DFT results

formula, space group, case, functional, result
Mg6S4TeSe, R3, -, MACE-MPA-0 (machine-learned potential), C44 14.45 GPa
ordered NaCl0.8Br0.2, R-3m, -, PET-OMat-S (machine-learned potential), V/N 24.0 Å³/atom
double perovskite MgLa2TiO6, -, +2.25% shear strain between [010] and [100], DFT (PBE), calculated smallest direct gap 3.302 eV
Ni2TlS2, I4/mmm, -, DFT (PBE), D(E) averaged from about 0.2 eV below to about 0.2 eV above EF 0.958 states/eV per atom; polarization-averaged intraband plasma energy 3.826 eV; intraband plasma frequency ωp (E ∥ ab) 4.396 eV; Drude plasma energy ħω_p along the c axis 2.293 eV; direction-averaged ρλ 11.58 10⁻¹⁶ Ω m²; ab-plane ρ × λ 8.936 10⁻¹⁶ Ω m²